DFT results

Compound & Space group & Case & Method & Theoretical smallest direct gap [eV] & experimental value \\
\hline
Bi2OTe2 & P4/nmm & - & HSE06@PBE & 1.211 & - \\
Rb2AgInBr6 & Fm-3m & - & HSE03 & 0.951 & - \\
ordered W0.5Mo0.5S0.25Te1.75 & Pm & ε = +2% along [100], all other strain components zero & rev-vdW-DF2 & 0.730 & - \\
AuBr & P42/ncm & (001) plane strained biaxially by +1.6%, remaining dimensions unchanged & PBE0@PBE & 3.235 & - \\
SnO2 & P6222 & - & B3LYP & 3.987 & SnO2 (rutile, P42/mnm): band gap 3.6 eV (single crystal) \\
elpasolite Cs2KInF6 & - & - & PBE & 5.486 & - \\
TiO2 & C2221 & - & PBEsol & 3.241 & TiO2 (anatase, I41/amd): smallest direct gap 3.5 eV \\
Na2HfMoO6 & R3 & +1.5% uniaxial strain parallel to [1-100] & GLLB-SC & 3.362 & - \\